DFT results

crystal	symmetry	method	result
Mn2As2O7 (manganese(II) diarsenate)	No. 15	HSE06	calculated band gap 3.35 eV
Ta4HgSe2	I4/mmm	r²SCAN+rVV10	net moment 0.00 μB per atom
Bi2CuSr7	No. 36	r²SCAN+rVV10	largest atomic moment 0.12 μB; magnetisation 0.03 T; size of the spin polarisation at Fermi level 56 %
Sr16Ca7AlNbW7O48	P1	r²SCANh	density 5.92 g/cm³; energy above competing phases 23 meV/atom